Simulation summary

We ran PBEsol on HSE06 geometries on the Sc-Ca pair (Sc_Ga–Ca_Ga) in gallium nitride (GaN) (spin-1/2 center with charge 0 and roughly C1 symmetry) and found that its total calcium spin population is 0.03 electrons, its total gallium spin population is 0.00 electrons, its total nitrogen spin population is 0.97 electrons and its total scandium spin population is 0.00 electrons.